Simulation summary

Formula & Space group & System & Functional & Remark & Result \\
\hline
isolated neutral Cd–Tl atom pair & - & energies in the center-of-mass system, collision at zero impact parameter, lowest state found & scalar-relativistic CCSD(T) & not checked against measurements; lacks spin-orbit coupling, which matters here & apsis of the collision at 1 eV 2.340 Å; apsis of the collision at 3 eV 2.116 Å; apsis of the collision at 10 eV 1.837 Å; apsis of the collision at 30 eV 1.575 Å; apsis of the collision at 100 eV 1.287 Å \\
wolfram & Im$\bar{3}$m & substitutional P (W site) at the mixed-character 1/2⟨111⟩ dislocation with 71° between line and Burgers vector, 1/2⟨111⟩(110) slip system, dislocation line along ⟨111⟩, one defect every 8.2 Å along the dislocation & RPBE on PBEsol geometries & the same calculation in r2SCAN missed its lab check & binding energy to the dislocation (positive = attractive) 1.94 eV \\
isolated neutral Ca–Rh atom pair & - & lowest potential curve found, separated-atom asymptote set to zero & scalar-relativistic ωB97M-V & not checked against measurements & pair interaction energy at an interatomic distance of 0.6 Å 905.0 eV; pair interaction energy at an interatomic distance of 0.7 Å 529.4 eV; pair interaction energy at an interatomic distance of 0.8 Å 305.3 eV; pair interaction energy at an interatomic distance of 0.9 Å 180.2 eV; pair interaction energy at an interatomic distance of 1 Å 109.2 eV; pair interaction energy at an interatomic distance of 1.1 Å 67.03 eV \\
Ru(0001) surface with a monolayer of hydrogen adsorbed at fcc hollow sites & - & C atom (in C4H9O; bonded to 2 H and 2 C; one of 2 alike) of reacted butanal (turned into C4H9O (with H from the slab, on Ru)), adsorption density 0.99 nm⁻² & r²SCAN on r²SCAN+rVV10 geometries & other products may be lower; the hole is probably overscreened in this small cell & q$_{Bader}$(C) with the core hole (hole charge included) -1.06 e; Bader electrons gained by the adsorbate upon core-hole creation (overestimates the charge transfer) 0.26 \\